First-principles data

1. H₂ on bare θ-phase TaN(0001) terminating in Ta, coverage 1.12 per nm², reacted: split into 2 × H (on Ta), 1 H-H bond opened: vdW-DF2 (remark: the surface is metastable, as it has a lower form) shortest bond from adsorbate H to surface Ta 2.03 Å